Rh-substituted W(100) (one host atom replaced in the top layer)
functional: rev-vdW-DF2
remark: a whole plane shifted sideways, so it may depend on the slab's size
height of Rh above the clean surface's top atoms: -0.10 Å
displacement of Rh from the lattice site: 0.27 Å
distance from Rh to the nearest W: 2.64 Å
Bader charge of Rh: -0.70 e
largest displacement of a host atom: 0.47 Å